formula, space group, system, theory, remark, result
alpha-quartz silica, -, "Cu interstitial (Cu_{i}), charge +2, spin 1/2, about C1 symmetry, nucleus: O with 2 Si at 1.65 to 1.67 Å and 1 Cu at 2.26 Å, 2.26 Å from the atom with the most spin", r2SCAN on HSE06 geometries, "the sign means little, as η is near 1", eQV_zz/h at the ¹⁷O nucleus -4.31 MHz
monoclinic hafnium oxide, P2_1/c, "Ru substitutional on Hf (Ru_{Hf}), charge +2, spin 1, about C1 symmetry, nucleus: O with 1 Ru at 1.98 Å and 2 Hf at 2.11 Å, 1.98 Å from the atom with the most spin", r2SCAN on HSE06 geometries, -, eQV_zz/h at the ¹⁷O nucleus -6.17 MHz; spin-up minus spin-down electron count in the atom's Voronoi cell 0.048 electrons